Calculated properties

α-Al2O3, interstitial N, charge 0, spin 1/2, about C1 symmetry, nucleus: Al with 6 O at 1.72 to 1.98 Å, 2.51 Å from the atom with the most spin
functional: PBEsol on HSE06 geometries
quadrupole coupling constant C_Q(²⁷Al): -15.4 MHz
site spin magnetisation (Voronoi-cell integration): 0.005 electrons

wurtzite GaN, Co incorporated on the Ga sublattice, charge -1, spin 3/2, about C3v symmetry, nucleus: Ga with 4 N at 1.91 to 1.97 Å, 3.17 Å from the atom with the most spin, mean of 3 alike
functional: DFT-HSE06
remark: the isotropic part lacks core polarization
⁶⁹Ga isotropic hyperfine coupling: 3.25 MHz
axial hyperfine coupling constant b of ⁶⁹Ga (with A∥ = a + 2b): 0.62 MHz

bare (10-10)-oriented β-Si3N4 surface, Al atom (in CH3Al; bonded to C, and to 3 N of the surface) of reacted AlMe2Cl (split into CH3Al (on N), CH3 (on Si) and Cl (on Si)), 0.76 nm⁻² coverage
functional: r2SCAN on r2SCAN+rVV10 geometries
remark: other products may be lower
ground-state partial charge on Al from Bader analysis: 2.34 e
Bader charge on Al in the core-hole state, including the charge of the hole: 2.53 e
core-hole-induced increase in the adsorbate's Bader electron count (overestimates CT): 0.46

bare Pt(111) surface, inhibitor layer of aniline (bound by aniline → aniline*), surface cell area 1.67 nm²
functional: rev-vdW-DF2//r2SCAN+rVV10
remark: r2SCAN+rVV10 missed its lab check on layers' densities and losses
θ_sat, until sites run out or further molecules gain over 1.0 eV less than the first: 1.8 molecules per nm²